Simulation summary

Task: estimate the PBE0 result for InN.
Answer: calculated electronic band gap 1.35 eV
When it is measured, the band gap is 0.7 eV (wurtzite, 298 K, approximate).

Task: estimate the DFT-PBEsol result for ThReB$_{4}$ (Cmmm, orthorhombic) (biaxially strained by +2% in the (001) plane).
Answer: calculated electronic band gap 0.00 eV

Q: What does PET-OMAD-S (machine-learned potential) give for W$_{3}$CrO$_{12}$ (R-3, rhombohedral)?
A: The cell volume per atom is 12.6 Å³ per atom.

Task: estimate the PET-MAD-S 1.6 (machine-learned potential) result for SnSiC2 (P3m1).
Answer: bulk modulus K 173 GPa

Task: estimate the DFT-PBEsol result for alpha-Si$_{3}$N$_{4}$ (biaxially strained by +1.5% in the (11-20) plane).
Answer: lattice parameter a 7.843 Å, c lattice constant 5.720 Å, ρ 3.097 g/cm³, ⟨d$_{NN}$⟩ 1.742 Å, shortest bond length from Si to its first coordination sphere 1.737 Å and longest Si bond length in the first coordination shell 1.769 Å
Experimentally, unstrained Si3N4 (hexagonal, P31c) has a = 7.748, c = 5.618 Å (298 K, hexagonal form with the longer c axis). Experimentally, unstrained Si3N4 (α, P31c) has a density of 3.2 g/cm³ (ceramic, hot pressed).

Q: What does DFT-PBEsol give for Gd$_{2}$TiN$_{3}$ (Immm, orthorhombic) (ε$_{biax}$ = +2% in the (100) plane, all other strains zero)?
A: The total magnetic moment per atom is 2.31 μ_B/atom.

Q: What does PET-OMat-S (machine-learned potential) give for InAl4Sb5 (Cm)?
A: The minimum optical phonon frequency ω$_{min}$ at the Γ point (imaginary modes negative) is 42.61 cm-1.

Q: What does DFT-r2SCAN give for BaPbO$_{2}$ (P4/mmm, tetragonal)?
A: The elastic constant C$_{13}$ is 50.42 GPa, the elastic constant C$_{33}$ is 170.3 GPa and the elastic constant C$_{44}$ is 35.98 GPa.

Q: What does DFT-PBEsol give for AuInSe$_{2}$ (P3m1, trigonal)?
A: The ρ is 7.082 g/cm³, the ⟨d$_{NN}$⟩ is 2.577 Å, the lattice parameter a is 4.296 Å, the c lattice constant is 6.890 Å and the Se-site bond length averaged over the 4 nearest neighbours is 2.639 Å.

Q: What does DFT-PBE give for MgZn2O3 (P3m1) (+3% biaxial strain in the (0001) plane)?
A: The electron band mass is 0.21 m₀.

Task: estimate the optB86b-vdW result for Zr$_{2}$Pt$_{2}$SSe$_{7}$ (P3m1, trigonal) (lattice fixed to that of Ti$_{2}$Pt$_{2}$SSe$_{7}$).
Answer: calculated electronic band gap 0.00 eV

Q: What does DFT-PBEsol give for Ni$_{3}$Ag$_{2}$CuSn$_{2}$ (Pmm2, orthorhombic) (biaxially strained by +1% in the (001) plane)?
A: The density of states N(E) averaged over approximately E$_{F}$ ± 0.2 eV is 0.507 states/eV per atom, the elastic strain energy is 0.402 meV atom⁻¹ and the average in-plane stress (tensile positive) is 0.569 GPa.

Q: What does GFN1-xTB (tight binding) give for Al$_{5}$PAs$_{4}$ (I-4, tetragonal) (biaxially strained by -4.5% in the (001) plane)?
A: The minimum optical phonon frequency ω$_{min}$ at the Γ point (imaginary modes negative) is 84.01 cm-1.

Task: estimate the DFT-PBEsol result for Rb$_{3}$Ge$_{3}$Br$_{2}$ClI$_{6}$ (Cm, monoclinic) (biaxially strained by +1.5% in the (001) plane).
Answer: longest Br bond length in the first coordination shell 2.549 Å and strain perpendicular to the (001) plane -1.782 %

Task: estimate the bond-order (force field) result for CdZnTe$_{2}$ (P3m1, trigonal) (uniaxially strained by +1.5% along [11-20]).
Answer: cell volume per atom 30.9 Å³ per atom

Task: estimate the LAK result for CdAlTlTe$_{4}$ (I-4, tetragonal) (remark: doubtful: it includes the strain energy of another functional's geometry).
Answer: ΔE$_{f}$ -0.38 eV per atom

Task: estimate the DFT-PBE result for BiSb (R3m, rhombohedral).
Answer: cell volume per atom 34.3 Å³ per atom

Q: What does DFT-PBE give for Ga$_{4}$Sb$_{2}$AsP (P-42m, tetragonal)?
A: The ΔE$_{f}$ is -0.22 eV per atom.

Q: What does DFT-r2SCAN give for Mg$_{2}$ZrSnO$_{6}$ (Fm-3m, cubic)?
A: The cell volume per atom is 13.1 Å³ per atom.

Q: What does PET-OMAD-S (machine-learned potential) give for GeSSe (Pc)?
A: The G$_{VRH}$ is 12.60 GPa, the Hill Young's modulus E$_{H}$ is 30.63 GPa, the maximum phonon frequency at Γ (simulation cell) is 378.7 cm-1, the energy relative to the I212121 ordering is 1.155 meV atom⁻¹, the Hill-averaged Poisson ratio is 0.216 and the polycrystalline longitudinal sound velocity is 2.928 km s⁻¹.

Task: estimate the HSE06@PBE result for ZnSnS2 (P-6m2).
Answer: calculated minimum direct band gap 1.356 eV

Q: What does MACE-MPA-0 (machine-learned potential) give for ZnAl$_{2}$O$_{4}$ (Fd-3m, cubic) (lattice fixed to that of CdAl$_{2}$O$_{4}$)?
A: The minimum optical phonon frequency ω$_{min}$ at the Γ point (imaginary modes negative) is 159.1 cm-1.

Q: What does DFT-PBE give for Tb$_{6}$Y$_{4}$CoAl$_{3}$ (P6$_{3}$/mmc, hexagonal)?
A: The cell volume per atom is 27.0 Å³ per atom.

Q: What does rev-vdW-DF2 give for W2Mo2S7Se (Cm)?
A: The directional harmonic mean hole mass ⟨1/m$_{h}$*⟩⁻¹ is 0.700 m₀.